DFT (PBEsol) predicts that tetragonal TiMo2Pt2Al3 (P4mm) has a bulk modulus of 185 GPa.
HSEsol gives orthorhombic In4AlPAs4 (Imm2) (uniaxial [100] strain of +1%) a theoretical band gap of 0.98 eV.
HSE06 hybrid DFT predicts that hexagonal cupric sulfide (P63mc) (-1.2% equibiaxial strain in (0001)) has a theoretical band gap of 0.00 eV.
r2SCAN meta-GGA predicts that rhombohedral In3Al4P3As4 (R3m) has a hole mass (harmonic mean over directions) of 0.264 m_e.
DFT (PBEsol) gives tetragonal MoNiAu2 (P4mm) a density of 15.38 g/cm³, a mean distance to the nearest neighbour of 2.634 Å, a lattice constant a of 2.752 Å, a lattice constant c of 7.820 Å and a mean distance from the Au site to its 12 nearest neighbours of 2.829 Å.
DFT (PBEsol) gives tetragonal SrLaNi2N2 (P-4m2) (remark: without LO-TO splitting) a top optical phonon of 726 cm-1.
DFT-LDA predicts that monoclinic Pb5C4Ge (Cm) has a density of states within about 0.2 eV of the Fermi level of 0.089 states/eV per atom.
EV93 gives monoclinic Cs4HFBr2 (P2/m) a mean electron mass of 0.70 m_e.
PET-MAD-S 1.6+D3(BJ) (machine-learned potential) gives pyrite-type PbO2 (Pa-3) a lowest optical phonon at the zone centre (negative if imaginary) of 40.25 cm⁻¹.
HSE06+D3 gives alpha-MgCl2 (R-3m) a theoretical band gap of 7.05 eV. Measurements on MgCl2 (R-3m) find a band gap of 9.2 eV.
OFR2 gives trigonal TiWVC3 (P3m1) (biaxially strained by +1% in the (10-10) plane, cell otherwise fixed) a density of states within about 0.2 eV of the Fermi level of 0.501 states/eV per atom.
DFT (PBEsol) gives rhombohedral MgLa2FeSe6 (R-3) a density of 6.145 g/cm³, a mean distance to the nearest neighbour of 2.538 Å, a lattice constant a of 7.258 Å, a lattice constant c of 14.78 Å and a mean distance from the Se site to its 2 nearest neighbours of 2.523 Å.
DFT (PBEsol) gives InGaAl2N4 (P-42m) a lowest optical phonon at the zone centre (negative if imaginary) of 152.9 cm⁻¹, a mean lattice thermal conductivity at 300 K of 84.71 W/(m K), a lattice thermal conductivity across the c axis at 300 K of 91.96 W/(m K), a lattice thermal conductivity along the c axis at 300 K of 70.21 W/(m K) and a mean lattice thermal conductivity at 300 K with a single isotope of each element of 86.43 W/(m K).
GW (G₀W₀@HSE06) gives gamma-cuprous iodide a theoretical band gap of 2.71 eV. When it is measured, the band gap is 3.06 eV (sphalerite, 298 K).
HSE06 hybrid DFT gives Al5AsSb4 (R3m) a theoretical band gap of 1.10 eV.
HSE06 hybrid DFT gives tetragonal LaAgZnGa2 (I-4m2) a bulk modulus of 77 GPa.